Task: estimate the rVV10 result for Ga1 Rb1 Te2 (space group I4/mcm, No. 140).
Answer: electron effective mass 0.27 mₑ

Task: estimate the DFT-PBEsol result for RbCdSbF6 (space group P312) (remark: doubtful).
Answer: electron effective mass 1.09 mₑ

Q: What does GLLB-SC give for C4 Si3 Ti1 (space group Amm2, No. 38) (remark: doubtful)?
A: The electron effective mass is 0.60 mₑ.

Task: estimate the DFT-HSE06 result for ordered ZnS0.4Se0.2Te0.4 (space group I-4m2, No. 119).
Answer: electron effective mass 0.16 mₑ

Q: What does DFT-PBEsol give for Cs1 Lu1 O2 (space group R-3m, No. 166)?
A: The electron effective mass is 0.43 mₑ.

Q: What does DFT-PBEsol give for ordered Sn0.25Ge0.25Si0.5O2 (space group P2/m, No. 10)?
A: The electron effective mass is 0.30 mₑ.

Task: estimate the DFT-PBEsol result for Al5 As1 N1 P3 (space group Imm2, No. 44).
Answer: electron effective mass 0.27 mₑ

Q: What does DFT-r2SCAN give for SrLi2GeS2Se2 (space group C2)?
A: The electron effective mass is 0.42 mₑ.